Calculated properties

Compound & Space group & Theory & Volume [Å3/atom] \\
\hline
BaBeSi2Te6 & P1 & DFT-r2SCAN & 32.5 \\